Task: estimate the r2SCAN result for RaBaCu<sub>4</sub>As<sub>4</sub> (#12).
Answer: net spin moment 0.00 μ_B/atom